Computed values

When a free-standing 1.15 nm diameter [100] nanowire of PtAl2 (Fm-3m) (36 atoms per repeat, as Al24Pt12, 300 K, current along the wire) is calculated with PBEsol on rescaled r2SCAN geometries (remark: not checked against measurements; partly reconstructed from the ideal cut), the ballistic conductance is 5.92 G₀, the specific ballistic conductance G<sub>b</sub>/A is 0.440 ×10¹⁵ S/m², the Sharvin conductance per unit area relative to the bulk value is 0.477 and the electrical conductivity normalized to the bulk value for the same constant relaxation time is 0.244.
When the aqueous conversion of [Ta(C6H5O3)(OH)4] (distorted octahedral, singlet, ligand bound by 1 carbonyl O and 1 phenolic O) to [TaO(C6H5O3)(OH)2] (square pyramidal, singlet, ligand bound by 1 carbonyl O and 1 phenolic O) (balanced by liquid water; ligand, in any protonation state: maltolate) is calculated with PBE0-D3(BJ)/SMD//B3LYP-D4 with no outer waters (remark: not checked against measurements), the ΔG° at 25 °C is 10.4 kJ/mol.